Computed values

Within Meep, on r2SCAN, Fe9Co2 (space group C2/m) (gap: HSE06, wavelength: 193, period: 100, width: 30, height: 150) is found to have an extinction ratio of the wire grid at 193 nm of 6.7 dB and an optical transmission through the wire-grid polarizer (WGP) at 193 nm of 22 %.

Zn(IO3)2 (zinc iodate) (space group P21, No. 4) was studied in Meep, on r2SCAN+U with the gap of HSE06, where its extinction ratio of the wire grid at 193 nm equals 34.3 dB and its optical transmission through the wire-grid polarizer (WGP) at 193 nm equals 27 %.

Ga4 Mg3 O9 (space group P-1, No. 2) was studied in Meep, on r2SCAN with the gap of HSE06, where its extinction ratio of the wire grid at 193 nm equals 6.8 dB and its optical transmission through the wire-grid polarizer (WGP) at 193 nm equals 63 %.

Within Meep, on r2SCAN+U with the gap of VASP's G0W0 from r2SCAN, CuV2O6 (copper(II) metavanadate) (space group P-1, No. 2) (gap: G0W0, wavelength: 193, period: 100, width: 30, height: 150) is found to have an extinction ratio of the wire grid at 193 nm of 29.2 dB and an optical transmission through the wire-grid polarizer (WGP) at 193 nm of 27 %.

Within Meep, on r2SCAN+rVV10, InTe (indium(II) telluride) (space group Fm-3m, No. 225) is found to have an extinction ratio of the wire grid at 193 nm of 14.1 dB and an optical transmission through the wire-grid polarizer (WGP) at 193 nm of 25 %.

Within Meep, on r2SCAN+U, Mg1 Mo2 O4 (space group Fd-3m, No. 227) (gap: own, wavelength: 193, period: 100, width: 30, height: 150) is found to have an extinction ratio of the wire grid at 193 nm of 16.2 dB and an optical transmission through the wire-grid polarizer (WGP) at 193 nm of 28 %.

Ru1 Sn2 Tm2 (space group C2/m, No. 12) was studied in Meep, on r2SCAN+rVV10, where its extinction ratio of the wire grid at 193 nm equals 20.6 dB and its optical transmission through the wire-grid polarizer (WGP) at 193 nm equals 30 %.

Cu3 Dy1 Mn4 O12 (space group Im-3, No. 204) was studied in Meep, on r2SCAN, where its extinction ratio of the wire grid at 193 nm equals 16.5 dB and its optical transmission through the wire-grid polarizer (WGP) at 193 nm equals 31 %.

Within Meep, on r2SCAN, Ca2 Cu2 Ga1 (space group Immm, No. 71) is found to have an extinction ratio of the wire grid at 193 nm of 7.1 dB and an optical transmission through the wire-grid polarizer (WGP) at 193 nm of 20 %.

Within Meep, on r2SCAN, La4Sn2Sb (space group I-42d) is found to have an extinction ratio of the wire grid at 193 nm of 14.4 dB and an optical transmission through the wire-grid polarizer (WGP) at 193 nm of 30 %.

Within Meep, on r2SCAN, MgAuIn (space group P-62m) is found to have an extinction ratio of the wire grid at 193 nm of 4.2 dB and an optical transmission through the wire-grid polarizer (WGP) at 193 nm of 20 %.

Within Meep, on r2SCAN+rVV10, Ba2 Bi4 Cd3 (space group Cmce, No. 64) is found to have an extinction ratio of the wire grid at 193 nm of 8.6 dB and an optical transmission through the wire-grid polarizer (WGP) at 193 nm of 25 %.

Within Meep, on r2SCAN with the gap of HSE06, Gd3 In1 O6 (space group Ia-3, No. 206) is found to have an extinction ratio of the wire grid at 193 nm of 18.1 dB and an optical transmission through the wire-grid polarizer (WGP) at 193 nm of 32 %.

Within Meep, on r2SCAN+rVV10, Ge2 In2 Mg1 (space group P4/mbm, No. 127) is found to have an extinction ratio of the wire grid at 193 nm of 3.8 dB and an optical transmission through the wire-grid polarizer (WGP) at 193 nm of 28 %.

C6 Ca1 (space group R-3m, No. 166) was studied in Meep, on r2SCAN, where its extinction ratio of the wire grid at 193 nm equals 5.7 dB and its optical transmission through the wire-grid polarizer (WGP) at 193 nm equals 43 %.

Within an index that was given by hand, CuCr2O4 (space group I41/amd) (gap: HSE06, wavelength: 193, period: 100, width: 30, height: 150) (remark: with an index that was given by hand) is found to have an extinction ratio of the wire grid at 193 nm of 24.8 dB, an optical transmission through the wire-grid polarizer (WGP) at 193 nm of 33 %, a film RI at 193 nm of 2.02 and an imaginary part of the film's refractive index at 193 nm of 0.89.

Within Meep, on r2SCAN, Ir4 La8 Pd1 (space group I4/mcm, No. 140) is found to have an extinction ratio of the wire grid at 193 nm of 10.3 dB and an optical transmission through the wire-grid polarizer (WGP) at 193 nm of 26 %.

Within Meep, on r2SCAN, Ag3 Sc4 Zn1 (space group P4/mmm, No. 123) is found to have an extinction ratio of the wire grid at 193 nm of 22.8 dB and an optical transmission through the wire-grid polarizer (WGP) at 193 nm of 32 %.

CsAuP (space group Cmce) was studied in Meep, on r2SCAN+rVV10 with the gap of HSE06, where its extinction ratio of the wire grid at 193 nm equals 18.1 dB and its optical transmission through the wire-grid polarizer (WGP) at 193 nm equals 27 %.

Within Meep, on r2SCAN, Au4 Ca3 La3 (space group Amm2, No. 38) is found to have an extinction ratio of the wire grid at 193 nm of 16.5 dB and an optical transmission through the wire-grid polarizer (WGP) at 193 nm of 28 %.

Ca1 O2 V1 (space group I41/amd, No. 141) was studied in Meep, on r2SCAN with the gap of HSE06, where its extinction ratio of the wire grid at 193 nm equals 9.0 dB and its optical transmission through the wire-grid polarizer (WGP) at 193 nm equals 58 %.

Within Meep, on r2SCAN, ordered In0.75Al0.25Bi (space group P-43m, No. 215) is found to have an extinction ratio of the wire grid at 193 nm of 6.7 dB and an optical transmission through the wire-grid polarizer (WGP) at 193 nm of 27 %.

Br1 Gd3 O8 Si2 (space group Ima2, No. 46) was studied in Meep, on r2SCAN with the gap of HSE06, where its extinction ratio of the wire grid at 193 nm equals 1.6 dB and its optical transmission through the wire-grid polarizer (WGP) at 193 nm equals 88 %.

SrAg4Ge2 (space group Cmmm) was studied in Meep, on r2SCAN, where its extinction ratio of the wire grid at 193 nm equals 9.7 dB and its optical transmission through the wire-grid polarizer (WGP) at 193 nm equals 23 %.

Within Meep, on r2SCAN with the gap of HSE06, F5 Mg1 Sb1 (space group P21/c, No. 14) is found to have an extinction ratio of the wire grid at 193 nm of 4.2 dB and an optical transmission through the wire-grid polarizer (WGP) at 193 nm of 76 %.

La3 O1 Zn1 (space group Imma, No. 74) was studied in Meep, on r2SCAN+rVV10, where its extinction ratio of the wire grid at 193 nm equals 8.9 dB and its optical transmission through the wire-grid polarizer (WGP) at 193 nm equals 21 %.

Sr3MgSi2O8 (space group C2/c) was studied in Meep, on r2SCAN with the gap of HSE06, where its extinction ratio of the wire grid at 193 nm equals -0.1 dB and its optical transmission through the wire-grid polarizer (WGP) at 193 nm equals 96 %.

Ba5 Cr5 O14 (space group P-3m1, No. 164) was studied in Meep, on r2SCAN+U with the gap of HSE06, where its extinction ratio of the wire grid at 193 nm equals 27.3 dB and its optical transmission through the wire-grid polarizer (WGP) at 193 nm equals 26 %.

InZr3N2 (space group P63/mmc) was studied in Meep, on r2SCAN, where its extinction ratio of the wire grid at 193 nm equals 25.7 dB and its optical transmission through the wire-grid polarizer (WGP) at 193 nm equals 28 %.